N on O's site next to Sn on Hf's site in monoclinic HfO2 (P21/c) was studied in r2SCAN (remark: some electrons of N_O–Sn_Hf(-3) may be the host's own), where its metastable charge-state transition level (2-/3-) referenced to the VBM equals 4.11 eV.